Calculated properties

## tetragonal CaMg2Ge (P4/nmm)
r²SCAN results
bulk resistivity times mean free path along the axis where the product is largest: 441 ×10⁻¹⁶ Ω m²

## benitoite-type KCaP3O9
r²SCAN results
G: 22.3 GPa
modulus of elasticity: 57.9 GPa
ν: 0.30
volumetric mass density: 2.50 g/cc
bulk modulus: 47.4 GPa
universal anisotropy factor A_U: 0.06